Computed values

Calculations on a single Ga interstitial in amorphous SiO2 containing one OH group for every six Si atoms (q = +1, mean over supercells) with r2SCAN+rVV10 on r2SCAN geometries (remark: not checked against measurements; the glass is a bond-switching model; a lower path may be missing) yield a barrier to migrate 10 Å from its lowest site of 1.06 eV.
With DFT (PBEsol), we obtain for chlorine diffusion along the CSL heterointerface of Cu(111) and β-phase Si3N4(0001) (near-coincidence 9:1 cell, rotated through 0°, Si3N4 layer under -0.3% and -0.3% in-plane strain) (remark: the same calculation in r2SCAN missed its lab check; an idealized interface) an energy of the substitutional Cl above the most stable state of Cl there of 0.00 eV, an energy of the pair of substitutional Cl and a vacancy on Cu sites above the most stable state of Cl there of 0.07 eV and an energy of the Cl interstitial or interstitialcy above the most stable state of Cl there of 0.62 eV.
With hybrid DFT (HSE06), we obtain for F on O's site next to a vacancy of O in alpha-quartz GeO2 (space group P3121) (charge 0, spin 1/2, about C1 symmetry, nucleus: Ge with 2 O at 1.78 to 1.79 Å, 2.77 Å from the atom with the most spin) (remark: this charge is never the stable one) a quadrupole coupling eQVzz/h of ⁷³Ge of -88.6 MHz, a field-gradient asymmetry η of 0.75, a net spin on the atom (in its Voronoi cell) of 0.275 electrons, a net s spin on the atom (in its PAW sphere) of 0.132 electrons, a net p spin on the atom (in its PAW sphere) of 0.071 electrons and a net d spin on the atom (in its PAW sphere) of 0.005 electrons.
Calculations on the recoil ejection of O from the surface of unterminated α-MoO3(010) (oxygen at a depth of 1.95 Å from the slab's highest atom, attached through 2 O–Mo bonds, recoiling perpendicularly outward, 0 K, 1.29 nm² cell) with PBEsol on r2SCAN geometries (remark: not checked against measurements) yield a frozen-atom removal energy (to take neutral O far away with every atom frozen) of 7.84 eV.
With RPBE at r2SCAN's lattice, we obtain for Sr on La's site next to interstitial H in hexagonal La2O3 (space group P-3m1) (charge 0, C1 symmetry) a bond length H-O (at the defect) of 0.981 Å and a distance H···O (to the nearest acceptor that the defect's H faces) of 2.012 Å.
With HSE06 on r2SCAN geometries, we obtain for an O atom (bonded to 2 In and 1 Ga at 1.82 to 2.12 Å) in amorphous In-Ga-Zn-O (In:Ga:Zn = 3:1:1) (no defects, quench #7) (remark: such values missed their lab check; a learned potential made the glass) a quadrupole coupling C_Q of ¹⁷O of 5.55 MHz.
Calculations on the gas-phase oxidative addition TaHCp2 + H2O → TaH2Cp2(OH) with r2SCAN-D4//ωB97X-D3(BJ) (remark: the same calculation in ωB97M-V missed its lab check on activation energies; strong spin-orbit coupling is left out) yield an activation enthalpy at 298 K (from separated reactants, singlet path) of -8.6 kJ/mol.
With PBEsol at r2SCAN's lattice, we obtain for a C–vacancy defect pair (CAs–VAs) in GaAs (charge +2, Cs symmetry, local vibrational mode: the 2nd highest of 3) a harmonic wavenumber (64-site cell, one k-point) of 573 cm-1.
Calculations on a Ga–Ti defect pair (GaZr–TiZr) in baddeleyite (ZrO2) (charge -1, atom: Ti with 7 O at 1.88 to 2.40 Å, part of the defect) with HSE06 ΔSCF on r2SCAN geometries (remark: such values missed their lab check, which had only other elements) yield a core-level Ti 2p binding-energy shift (relative to Ti on Zr's site at charge 0) of -0.32 eV.
With r2SCAN+rVV10//rev-vdW-DF2, we obtain for Cu(hfac)(cod) adsorbed on Al-terminated θ-CuAl2(001) precovered with 1.6 hfac per nm² (1.83 nm² cell, cod: 1,5-cyclooctadiene, hfac: hexafluoroacetylacetonate) (remark: the same calculation in rev-vdW-DF2 missed its lab check on clean surfaces; the surface itself rearranges; the layer rearranges into a higher form than its reference, and a lower one may exist; an adsorbed state may be short-lived; it may split as it lands; a bond is so stretched that an adsorbate may be little more than its pieces; the clean surface was searched harder than the layer; it binds differently on the clean surface) a change in adsorption energy from the clean surface (positive if weaker) of 0.36 eV.
With BEEF-vdW + harmonic transition-state theory on rescaled rev-vdW-DF2 geometries and vibrations, we obtain for in-diffusion of O at N-terminated ε-TaN(10-11) (initial state: most stable surface site, final state: most stable subsurface site down to 2.15 Å, moving atom: the most weakly adsorbed of 4 O per cell (4.8 nm⁻²), others remain adsorbed) (remark: not checked against measurements; the saddle leads to a state with a displaced host atom; the saddle leads to a state with another adatom moved) a log10 of the rate constant in s⁻¹ (200 °C) of -19.1, a log10 of the rate constant in s⁻¹ (300 °C) of -13.5 and a log10 of the rate constant in s⁻¹ (400 °C) of -9.6.
With r2SCAN ΔSCF on r2SCAN+rVV10 geometries, we obtain for a Cl atom (in Cl5W; bonded to W; one of 3 alike) of reacted WCl6 (split into Cl5OW (with O from the slab, on Al) and Cl (on Al)) on bare alpha-Al2O3 (0001) (adsorbed at a surface density of 0.73 × 10¹⁴ per cm²) (remark: not checked against measurements; other products may be lower; less sure, as electrons probably drifted into a level that the hole pulls down) a core-level Cl 2p3/2 binding-energy shift (relative to Cl bonded to W in gaseous WCl6) of -1.08 eV and a final-state (screening) part of the Cl 2p3/2 shift (relative to Cl bonded to W in gaseous WCl6) of -0.77 eV.
Calculations on an isolated Mn adatom on Cu(111) under 3% biaxial compressive strain with r2SCAN+rVV10 yield a distance to the nearest Cu atom (at the easiest hop's saddle) of 2.41 Å, a height above the clean surface's outermost atom (at the easiest hop's saddle) of 1.96 Å, a Bader charge (at the easiest hop's saddle) of 0.62 e and a magnitude of its Hirshfeld spin moment (at the easiest hop's saddle) of 4.87 μB.
With rev-vdW-DF2, we obtain for the decomposition of surface-bound CH3CH(CH3)OH to surface-bound CH3CH(CH3)O and H on Mo(110) with 10.7 coadsorbed F atoms per nm² (A = 1.12 nm²) (remark: this method missed its lab check on clean surfaces' barriers; the layer has a lower arrangement that the search missed; the barrier may be too high, as the path starts above the reactants' lowest state; any barrier to entering the layer is left out) an energy of the transition state relative to the gas-phase reactant of -0.66 eV.
With RPBE, we obtain for GaSb (space group F-43m) (tensile loading in the [110] direction, uniaxial stress state) a true tensile stress (at 15% tensile strain) of 6.70 GPa, a true tensile stress (at 17.5% tensile strain) of 7.15 GPa, a true tensile stress (at 20% tensile strain) of 7.46 GPa, a true tensile stress (at 22.5% tensile strain) of 7.66 GPa, a true tensile stress (at 25% tensile strain) of 7.65 GPa and a true tensile stress (at 27.5% tensile strain) of 7.51 GPa.
With PBEsol on r2SCAN geometries, we obtain for an extra Mo atom in amorphous Ta3N5 (charge 0, mean over cells) (remark: not checked against measurements; a learned potential made the glass; charge or spin leaves the guest in some cells; a saddle is unconfirmed) a barrier to migrate 10 Å from its lowest site of 3.62 eV.